- CoGePtSi [P2<sub>1</sub>/m]: MACE-MPA-0 (machine-learned potential) softest optical mode frequency at q = 0 (negative if unstable) 81.44 1/cm
- HfSi [Cmmm]: DFT (PBEsol) softest optical mode frequency at q = 0 (negative if unstable) 97.02 1/cm